Compound	Symmetry	Theory	Shear modulus [GPa]	Young's modulus [GPa]
K2Pb2Ge2O7	P-3	r²SCAN+rVV10	26	66